First-principles data

crystal	space group	method	a-axis length [Å]	unit-cell parameter b [Å]	cell parameter along the c axis [Å]	crystallographic density D$_{x}$ [g/cc]	mean nearest-neighbor separation [Å]
AgLiS$_{2}$	Pnnm	DFT-PBEsol	6.086	6.662	3.549	4.130	2.438